At the PBEsol level, a neutral V_Si center in ε-FeSi-type NiSi (32-atom cell, Ni-rich) shows a formation energy of -1.3 eV.
According to rVV10, a neutral O interstitial in Ga2O3 (P-1) (30-atom cell, Ga-rich) (remark: doubtful: it includes the strain energy of another functional's geometry) has a formation energy of 5.4 eV.
At the PET-OMat-S (machine-learned potential) level, a neutral Se_Te center in Cr2SeTe (P-3m1) (32-atom cell, from the pure elements) shows a formation energy of -0.5 eV.
At the PBE level, a neutral V_Ti center in α-PbO2-type TiO2 (24-atom cell, O-rich) (remark: doubtful: it includes the strain energy of another functional's geometry) shows a formation energy of 5.9 eV.
According to PET-MAD-S 1.6 (machine-learned potential), a neutral B_i center in C49 ZrSi2 (30-atom cell, Si-rich) has a formation energy of 1.6 eV.
At the PBEsol level, a neutral S vacancy (site 2 of 4) in Sn4S5Te3 (Cm) (24-atom cell, from the pure elements) shows a formation energy of 1.2 eV.
According to PET-OMat-S (machine-learned potential), a neutral V_Al center (site 2 of 2) in GaAl2N3 (P3m1) (24-atom cell, from the pure elements) has a formation energy of 8.7 eV.
According to SevenNet-l3i5 (machine-learned potential), a neutral O vacancy (site 3 of 4) in SiGe3O8 (C2) (24-atom cell, from the pure elements) has a formation energy of 3.1 eV.
According to MACE-MPA-0 (machine-learned potential), a neutral Al-on-Ga antisite (site 3 of 4) in InGa4AlSb6 (P3m1) (36-atom cell, from the pure elements) has a formation energy of 0.0 eV.
At the PBE level, a neutral V_P center (site 1 of 3) in Al4P3As (R3m) (32-atom cell, from the pure elements) shows a formation energy of 4.0 eV.
According to PBEsol+D3(BJ), a neutral V_Zn center in Zn2SSe (P-4m2) (under -0.8% of biaxial strain in the (001) plane, 32-atom cell, from the pure elements) (remark: doubtful: it includes the strain energy of another functional's geometry) has a formation energy of 3.6 eV.
According to PBE, a neutral Te-on-Au antisite in AuGaGeTe4 (I-4) (35-atom cell, from the pure elements) has a formation energy of 1.7 eV.
At the PBE level, a neutral Cu_Ge center in Cu2GeSe3 (Cc) (36-atom cell, from the pure elements) shows a formation energy of 0.3 eV.
According to PET-OMAD-S (machine-learned potential), a neutral V_Hf center (site 3 of 4) in a sheet of Hf6Ta2TeSSe14 (24-atom cell, from the pure elements) has a formation energy of 5.0 eV.
At the rev-vdW-DF2 level, a neutral V_Se center in WMoSeTe3 (P3m1) (24-atom cell, from the pure elements) shows a formation energy of 3.5 eV.
According to PBE, a neutral V_Pt center in W2IrPt (Pmm2) (32-atom cell, from the pure elements) has a formation energy of 3.5 eV.
At the PBEsol level, a neutral Pb_Zn center in PbZnO2 (P4/nmm) (32-atom cell, from the pure elements) shows a formation energy of 1.3 eV.
According to r²SCAN+D3(BJ), a neutral V_Sr center in SrCa2F6 (I4/mmm) (36-atom cell, from the pure elements) (remark: doubtful: it includes the strain energy of another functional's geometry) has a formation energy of 15.2 eV.
At the r²SCAN level, a neutral V_Pt center in Pt (27-atom cell, from the pure elements) shows a formation energy of 0.6 eV. In the lab, Pt (Fm-3m) shows a vacancy formation energy of 1.5 eV (approximate).
According to r²SCAN, a neutral V_Ti center in Ti2SiGe (P2/m) (24-atom cell, from the pure elements) (remark: doubtful: it includes the strain energy of another functional's geometry) has a formation energy of 2.0 eV.
According to PET-OMAD-S (machine-learned potential), a neutral H_i center in B1 CdSe (32-atom cell, Cd-rich) has a formation energy of 0.8 eV.
At the PBEsol level, a neutral V_Ti center in TiNbCo4 (F-43m) (24-atom cell, from the pure elements) shows a formation energy of 2.9 eV.
At the AM05 level, a neutral Ge_Si center in Y2GeSiO7 (Cm) (55-atom cell, from the pure elements) (remark: doubtful: it includes the strain energy of another functional's geometry) shows a formation energy of 3.7 eV.
According to r²SCAN, a neutral V_Zr center in Hf3ZrC2N2 (I4/mmm) (32-atom cell, from the pure elements) has a formation energy of 4.5 eV.